DFT-LDA run on In1 N1 Zr2 in R-3m, rhombohedral finished: mean atomic volume = 16.7 Å³ per atom
PET-MAD-S 1.6 (machine-learned potential) run on S2 Se1 Sr4 Te1 in Pmmm, orthorhombic finished: lowest zone-center optical phonon frequency (negative if imaginary) = 60.90 cm^-1
HSE06 hybrid DFT run on Nb1 Rb3 Se1 Te3 in R3m, rhombohedral, +2.4% biaxial strain in the (0001) plane, other dimensions held finished: calculated band-gap energy = 1.96 eV
r²SCAN-L run on Al1 In1 N2 in Pmc2_1, orthorhombic, -0.8% biaxial strain in the (010) plane finished: strain energy E_s = 1.791 meV atom⁻¹, ⟨σ_∥⟩ (tension positive) = -2.522 GPa
PET-OMat-S (machine-learned potential) run on Al3 As1 In1 Sb3 in R3m, rhombohedral finished: bulk modulus B_0 = 48 GPa
r2SCAN meta-GGA run on As2 La3 Se1 in C2/m, monoclinic finished: mean atomic volume = 29.3 Å³ per atom
r²SCAN+D3(BJ) run on Ag2 Al1 Pd2 in I4/mmm, tetragonal finished: mean atomic volume = 15.2 Å³ per atom
HSE06 hybrid DFT run on Cu1 Nb5 in Cmmm, orthorhombic finished: formation enthalpy = 0.13 eV atom⁻¹